Computed values

orthorhombic CrO12TeW2 (Pmmm), lattice fixed to that of W2TeMoO12 by r2SCAN (remark: doubtful) => density of states within about 0.4 eV of the Fermi energy 0.266 states/eV per atom
monoclinic Se2Te3Zn5 (Cm) by SevenNet-0 (machine-learned potential) => atomic volume 27.1 Å³ per atom
monoclinic Mo2TaW (P2/m), +2% equibiaxial strain in (001) by PBEsol+SOC => density of states within about 0.2 eV of the Fermi energy 0.430 states/eV per atom, ⟨vF⟩ 6.796 10⁵ m/s
PtS4Se2Ta2, two-dimensional crystal by r2SCAN (remark: doubtful) => WF 5.34 eV